DFT results

optB88-vdW//rev-vdW-DF2 gives *CH₂CO → *CH₂C + *O over Ru(101̄5) (remark: not checked against measurements) a surface reaction energy ΔE, each adsorbate in its own cell of -1.06 eV.
rev-vdW-DF2 predicts that the reaction Mo(CH3NCH2)(N(CH3)2)3* → Mo(N(CH3)2)3* + CH3NCH2* on Si-terminated hexagonal MoSi2(10-11) (remark: this method puts whole depositions too far uphill) has a surface reaction energy ΔE, each adsorbate in its own cell of -1.16 eV.
rev-vdW-DF2 predicts that loss of the CH₃C(O)CC(CH₃)O ligand from Mo(CH₃C(O)CC(CH₃)O)* to the Mo(110) surface, leaving Mo* (remark: this method puts whole depositions too far uphill) has a surface reaction energy ΔE, each adsorbate in its own cell of -0.32 eV.
optB88-vdW//r²SCAN+rVV10 gives the reaction [CHO2]* + Hf(NMe2)4 → NMe2* + [CHO2]Hf(NMe2)3 (Hf(NMe2)4 = tetrakis(dimethylamido)hafnium) at a full inhibitor layer of HCOOH (bound by HCOOH + OH* → CHO2* + H2O; 4.1 per nm²) on a-SiO₂ with an OH site density of 4.1 sites/nm² (in-plane cell area 1.45 nm²) (remark: not checked against measurements; one patch of a glass that a learned potential made; the slab has a lower form) a ΔE_rxn (separated reactants → adsorbed products) of -1.96 eV and a reaction energy to the fully separated products, referenced to the separated reactants of -1.09 eV.
r²SCAN+rVV10//rev-vdW-DF2 predicts that *NH₃ + *O → *NH₂ + *OH on Ir(211) (remark: not checked against measurements) has a surface reaction energy ΔE, each adsorbate in its own cell of -0.39 eV.
r²SCAN+rVV10//rev-vdW-DF2 gives *CH₃CHC(O)CHCHCHCH → *CH₃CHC(O)CHCHCHC + *H over Rh(111) (remark: not checked against measurements; the slab's lower magnetic state isn't used) a surface reaction energy ΔE, each adsorbate in its own cell of -0.15 eV.
rev-vdW-DF2//r²SCAN+rVV10 gives the reaction Hhfac → hfac* + H* (by O-H scission; Hhfac = hexafluoroacetylacetone (enol)) on pristine Cu(111) (in-plane cell area 0.88 nm²) (remark: not checked against measurements) a ΔE_rxn (separated reactants → adsorbed products) of -0.52 eV.
RPBE//rev-vdW-DF2 gives dissociation of adsorbed N(CH₃)₃ into CH₃N(CH₂)CH₃* and H* on Al-terminated RuAl(100) (remark: not checked against measurements) a surface reaction energy ΔE, each adsorbate in its own cell of -0.04 eV.
r²SCAN+rVV10 gives the reaction SiH2I2 → SiH2I* + I* at a full inhibitor layer of butanethiol (bound by BuSH → C4H9* + S* + ½ H2; 2.7 per nm²) on bare W(110) (1.48 nm² cell) (remark: not checked against measurements; other bonds change too; the inhibitors move aside, over an unknown barrier) a ΔE_rxn (separated reactants → adsorbed products) of -3.26 eV.
r²SCAN+rVV10 gives the etch step (*Si)2(*SiH)GeH + H(g) → (*Si)(*SiH)GeH2 + *Si• (H• breaking the Ge-Si back bond, from the Ge side; Ge in place of the reacting Si atom) on Si(100) 2×1 with both atoms of every dimer bearing one H (1.18 nm² slab cell) (remark: not checked against measurements) a reaction energy referenced to the separated reactants of -0.84 eV.
rev-vdW-DF2//r²SCAN+rVV10 predicts that the reaction Si-H* + RuO4 → Si-(RuO4·H)* on H-terminated 4H-SiC(0001) (one H per surface Si atom) (in-plane cell area 0.98 nm²) (remark: not checked against measurements; on the hexagonally stacked one of this polytype's two terraces) has a ΔE_rxn (separated reactants → adsorbed products) of -2.55 eV.
r²SCAN+rVV10//rev-vdW-DF2 gives bond scission in adsorbed CHNH yielding CNH* + H* on the Ni/Si termination of NiSi(010) (Miller indices for b < a < c) (remark: not checked against measurements) a surface reaction energy ΔE, each adsorbate in its own cell of 0.53 eV.